Calculated properties

1. rhombohedral MgZnSe₂ (R3m), +0.75% biaxial strain in the (0001) plane: PET-MAD-S 1.6 (machine-learned potential) E(ε) − E(0) 0.917 meV per atom, average of the two in-plane principal stresses (tension taken as positive) 0.779 GPa
2. monoclinic Sc₃GaAl₂N₆ (Cm), +2.25% shear strain between [100] and [001]: MACE-MPA-0 (machine-learned potential) E(ε) − E(0) 1.574 meV per atom, tangential stress 1.777 GPa